First-principles data

formula; system; method; remark; dissociation energy at 0 K [eV]
gas-phase dissociation CF2=CH⁻ → CF2⁻ + CH; parent molecule: 2,2-difluorovinyl radical; ωB97M-V//ωB97X-D3(BJ); not checked against measurements; 6.61
dissociation of AlH(PH3)⁻ into Al(PH3) and H⁻ in the gas phase; -; ωB97M-V//ωB97X-D3(BJ); not checked against measurements; 2.45
gas-phase dissociation MoOCl(NEt2)⁻ → MoO(NEt2) + Cl⁻; -; ωB97M-V//ωB97X-D3(BJ); not checked against measurements; 2.31
the gas-phase dissociation GeCl3(NCO)⁺ → GeCl2(NCO) + Cl⁺; -; ωB97M-V//ωB97X-D3(BJ); not checked against measurements; 5.83
gas-phase dissociation iPr⁻ → CH3CH⁻ + CH3; parent molecule: isopropyl radical; ωB97M-V//ωB97X-D3(BJ); "not checked against measurements; more diffuse functions might bind the anion more; the ion is at best metastable"; 3.57
the gas-phase dissociation C2F5Cl⁺ → CF2Cl + CF3⁺; parent molecule: chloropentafluoroethane; ωB97M-V//ωB97X-D3(BJ); not checked against measurements; 1.07
the gas-phase dissociation HfOBr2⁻ → HfBr2 + O⁻; -; ωB97M-V//ωB97X-D3(BJ); "not checked against measurements; spin-contaminated"; 7.85
GaBr2I⁺ → I⁺ + GaBr2 in the gas phase; -; ωB97M-V//ωB97X-D3(BJ); not checked against measurements; 3.27